* TiNiPd2 (space group #123), pressure: 9 GPa: PBEsol V/N 13 Å3/atom
* Pt2Al (space group Fm-3m): HISS density of states within about 0.2 eV of the Fermi energy 0.249 states/eV per atom, average band velocity magnitude at EF 11.63 10⁵ m/s